r2SCAN ΔSCF on r2SCAN+rVV10 geometries gives a Zr atom (in Br3Zr; bonded to 3 Br, and to 3 O of the surface) of the adsorbed product of the step O-H* + ZrBr4 → O-ZrBr3* + HBr on hydroxylated monoclinic ZrO2(-111), with 4.5 bridging OH per nm² (coverage 0.75 per nm²) (remark: its lab check passed, but had no case like this; its calibration, in a metal, may not carry over; the product may have lower forms; less sure for a transition metal in a compound) a Zr 3d5/2 BE (vs. E$_{vac}$ of the adsorbate-free surface, one-point calibration to experiment) of 186.44 eV.